{"formula": "theta-Al2O3", "sg": "C2/m", "case": "N on O's site next to a vacancy of O, charge 0, spin 1/2, on the O site with 3 Al at a mean 1.83 Å and the O site with 4 Al at a mean 1.93 Å, about Cs symmetry, nucleus: Al with 3 O at 1.75 to 1.78 Å, with the most spin", "xc": "PBEsol on HSE06 geometries", "remark": "this charge is never the stable one; the isotropic part lacks core polarization", "isotropic component of the aluminum-27 hyperfine interaction [MHz]": 581, "²⁷Al dipolar hyperfine coupling b (A∥ = a_iso + 2b) [MHz]": 30.5}
{"formula": "wurtzite aluminium nitride", "case": "Sc_Al–V_N, charge -2, spin 1/2, about C1 symmetry, nucleus: Al with 3 N at 1.95 to 1.97 Å, 2.81 Å from the atom with the most spin", "xc": "PBEsol on HSE06 geometries", "remark": "the isotropic part lacks core polarization", "isotropic component of the aluminum-27 hyperfine interaction [MHz]": 164, "²⁷Al dipolar hyperfine coupling b (A∥ = a_iso + 2b) [MHz]": 11.1}